Simulation summary

Crystal & System & Functional & Remark & ¹¹⁵In nuclear quadrupole coupling constant (C_Q) [MHz] & Asymmetry parameter η of the electric field gradient tensor \\
\hline
reduced-density amorphous InGaZnO$_4$ (ρ = 5.53 g cm⁻³) & In atom (bonded to 6 O at 2.07 to 2.49 Å), melt-quench model no. 2, without defects & DFT-r2SCAN & such values missed their lab check, which had only other elements; a learned potential made the glass & -201 & 0.77 \\